| Crystal | Symmetry | System | Method | Remark | Result |
|---|---|---|---|---|---|
| orthorhombic Ni2Si | Pnma | Ni self-interstitial (Ni_i) | RPBE | the same calculation in r2SCAN missed its lab check on diffusion in compounds; the path runs obliquely to this direction | E_m (∥ a) 0.28 eV; E_a for diffusion ∥ a, including the formation energy, stoichiometric material at 300 °C 3.28 eV |
| Pt_3 cluster on a 1T-PtSe2 monolayer | - | lowest-lying isomer found, unreacted with the support | rev-vdW-DF2 | the same calculation in r2SCAN+rVV10 missed its lab check; rests on an intact structure that is metastable against reacting with the surface | binding energy per atom relative to isolated adatoms (positive = bound) 0.57 eV; ΔE for detaching one adatom to infinite separation on the surface 1.12 eV; energy per atom above the bulk-metal reference 2.11 eV |
| amorphous In-Ga-Zn oxide (In:Ga:Zn = 2:1:3) | - | O atom (bonded to 4 Zn; 2.94 Å from the defect) at interstitial H (charge -1; as H on metal; nearest metals Zn at 1.7 Å, Zn at 1.9 Å, Zn at 2.5 Å, Zn at 2.8 Å and Zn at 3.1 Å) | r²SCAN | such values missed their lab check; a learned potential made the glass; usually not the lowest form at this charge; includes a lasting rearrangement of the glass | ¹⁷O C_Q -1.64 MHz; EFG asymmetry parameter η 0.66 |
| amorphous In-Ga-Zn oxide (In:Ga:Zn = 1:3:6) | - | O atom (bonded to 3 Zn; 2.77 Å from the defect) at an O vacancy holding one H (charge -1; as H on metal; the missing O was bonded to 1 Ga and 3 Zn; nearest metals Zn at 1.5 Å, Ga at 1.7 Å, Zn at 2.0 Å, Zn at 2.3 Å and Ga at 3.5 Å) | r²SCAN | such values missed their lab check; a learned potential made the glass; metals trap two of the electrons, and in HSE06 such forms are almost never as stable as charge +1 | ¹⁷O C_Q 4.48 MHz; EFG asymmetry parameter η 0.15 |
| gallium vacancy near the heterointerface of pseudomorphic Al0.5Ga0.5N grown on GaN(0001) | - | d = 6.2 Å into GaN from interface 1, the (0001) (Ga-polar) face of GaN against Al0.5Ga0.5N, 4-fold N coordination, Fermi level at the GaN valence-band maximum, vs. α-Ga | r²SCAN | one site in one model; not checked against measurements | E_f (q = 0) 7.45 eV; E_f (q = -1) 8.37 eV; E_f (q = -2) 9.71 eV; E_f (q = -3) 11.46 eV |
| 4H-SiC | P6_3mc | C on the Si site paired with substitutional F on the C site (C_Si–F_C), at the hexagonal Si site and the quasi-cubic C site, total magnetic moment 0 μB (charge +3) and 1 μB (charge +2), metastable state of charge +3 | HISS | - | configuration coordinate displacement ΔQ for the +3/+2 transition 0.65 amu^½ Å; maximum ionic displacement between the +3 and +2 charge states 0.07 angstrom |
| a-InGaZnO4 (cooling rate 3 K/ps) | - | O atom (bonded to 1 In, 1 Ga and 1 Zn at 1.84 to 2.20 Å) (the lower in coupling of 2 such), quenched sample no. 6, free of defects | r2SCAN with semicore states | such values missed their lab check; a learned potential made the glass; the sign means little, as η is near 1 | ¹⁷O C_Q -2.98 MHz |
| amorphous oxide of Ga and Zn in the atomic ratio 1:1 | - | Ga atom (bonded to 5 O; 3.78 Å from the defect) at an O vacancy with one H 2.2 Å away (charge -1; as H on metal; the missing O was bonded to 1 Ga and 3 Zn; the metals nearest to the vacant site are Zn at 1.5 Å, Zn at 1.9 Å, Zn at 2.1 Å, Ga at 2.3 Å and Ga at 3.4 Å) | r²SCAN | not checked against measurements; a learned potential made the glass; the structure isn't a minimum in HSE06; metals trap two of the electrons; without the cell's charged background, about 0.2 eV higher per unit of positive charge; with the core hole its sign may differ | initial-state Ga 1s core-level binding energy shift relative to the Ga average in the defect-free film 0.26 eV; initial-state contribution to the Ga 1s binding energy shift, referenced to the same atom with no defect present 0.17 eV |
| O vacancy near the interface of SiO2 on Si0.5Ge0.5(001) at the in-plane lattice constant of Si | - | 0.9 Å into the Si0.5Ge0.5 from interface 1, total charge 0, reaction: Si-Si + HF → Si-F + H-Si | HSE06 + transition-state theory with a kT/h prefactor | one path at one site in one model; the reactants have a lower arrangement; not checked against measurements | log10(k_forward [s⁻¹]), ZPE included, at 125 °C 4.0; log10(k_forward [s⁻¹]), ZPE included, at 400 °C 7.9 |
| Zn4SeS3 | P-43m | interstitial Cl, an ordered alloy | HSE06 | - | nearest-neighbour Cl–Zn distance, charge state -1 2.35 angstrom |
| monoclinic ZrO2 | P2_1/c | substitutional Nb on the Zr site paired with substitutional Sc on the Zr site (Nb_Zr–Sc_Zr), charge -1, spin 1/2, about C1 symmetry, nucleus: Sc with 7 O at 2.07 to 2.32 Å, part of the defect, 3.87 Å from the atom with the most spin | PBEsol on HSE06 geometries | not checked against measurements | e²qQ/h of ⁴⁵Sc -8.68 MHz |
| oxidative addition reaction Rh(Me-amd)(CO)2(g) + H2O(g) → RhH(Me-amd)(OH)(CO)2(g) | - | Me-amd: N,N'-dimethylacetamidinate | PBE0-D3(BJ)//ωB97X-D3(BJ) | the same calculation in ωB97M-V missed its lab check on activation energies | activation enthalpy at 298 K relative to the separated reactants on the singlet surface 173.8 kJ/mol |